First-principles data

Ti₃Sb(101) slab (I4/mcm, No. 140), slab thickness = 4.6 Å by PBEsol → DOS within ~0.2 eV of EF 1.140 states/eV per atom
MoCoNi₂(001) slab (Cmcm, No. 63), slab thickness = 4.1 Å by r2SCAN → DOS within ~0.2 eV of EF 0.651 states/eV per atom
VAu₃(001) slab (P4/nmm, No. 129), slab thickness = 13.3 Å by LDA → DOS within ~0.2 eV of EF 0.765 states/eV per atom
BaIrGa₂(112̄0) slab (R3̄m, No. 166), slab thickness = 12.8 Å by r2SCAN → DOS within ~0.2 eV of EF 0.563 states/eV per atom
CaScTaIr₂, film, in (100) orientation,, thickness of about 9 Å, with substitution of the outermost Ir by Ru by r2SCAN → DOS within ~0.2 eV of EF 0.727 states/eV per atom
ScMo₂Al₄(101) slab (I4/mmm, No. 139), slab thickness = 8.2 Å by r2SCAN → DOS within ~0.2 eV of EF 0.565 states/eV per atom
MgY₃Ir₃Zn₂(010) slab (Amm2, No. 38), slab thickness = 12.2 Å by HSE12s → DOS within ~0.2 eV of EF 0.339 states/eV per atom
CoNiSn4 (R-3m) by LDA → DOS within ~0.2 eV of EF 0.423 states/eV per atom
ScAgAs2, (101) film, about 11 Å thick (on the ordered crystal's own axes), with Pd for the outermost Ag by TASK → DOS within ~0.2 eV of EF 0.409 states/eV per atom
Hf₃ZnGa₃(001) slab (C2/m, No. 12), slab thickness = 12.3 Å by PBEsol → DOS within ~0.2 eV of EF 0.599 states/eV per atom
ZrIn₂Al(100) slab (I4/mmm, No. 139), slab thickness = 10.3 Å by PBEsol (remark: doubtful) → DOS within ~0.2 eV of EF 0.615 states/eV per atom
CoNi₅Cu₄(110) slab (P4/mmm, No. 123), slab thickness = 7.0 Å by r2SCAN → DOS within ~0.2 eV of EF 0.950 states/eV per atom, near-EF spin polarization -69.24 %, largest atomic spin magnetic moment 2.131 μB
In₃Se₂S₂ (C2/m, No. 12) by r²SCAN+D3(BJ)-ATM → DOS within ~0.2 eV of EF 0.177 states/eV per atom
fcc iridium(311) slab, slab thickness = 6.9 Å by r²SCAN+SOC → DOS within ~0.2 eV of EF 1.189 states/eV per atom
IrCo₄ (I4/m, No. 87) by PBEsol → DOS within ~0.2 eV of EF 1.647 states/eV per atom, near-EF spin polarization -4.60 %, largest atomic spin magnetic moment 1.220 μB
Hf₄PdCu(110) slab (P4/mmm, No. 123), slab thickness = 9.0 Å by N12 → DOS within ~0.2 eV of EF 0.970 states/eV per atom